Calculated properties

Fe10HfY [Pmmm, no. 47] / r2SCAN meta-GGA / mean Bader charge on yttrium atoms: 1.65 e / mean Bader charge on hafnium atoms: 1.61 e / mean Bader charge on iron atoms: -0.33 e